Calculated properties

CaAg2Sn2 in I4/mmm by PBEsol → formation energy -0.32 eV/atom
BaHfAs2 in #194 by HSE06 (remark: doubtful: it includes the strain energy of another functional's geometry) → formation energy -1.25 eV/atom